First-principles data

Ag2AlCu2GaTi2 (space group P-4m2, no. 115) was studied in AM05 (remark: doubtful: it includes the strain energy of another functional's geometry), where its energy of mixing ΔE_mix (reference states: TiAgCuAl and TiAgCuGa, both in space group F-43m) equals -2.603 meV atom⁻¹.
Within LDA, Ag4AlCu4Ga3Ti4 (space group P-43m, no. 215) (remark: doubtful: it includes the strain energy of another functional's geometry) is found to have an energy of mixing ΔE_mix (reference states: TiAgCuAl and TiAgCuGa, both in space group F-43m) of 0.136 meV atom⁻¹.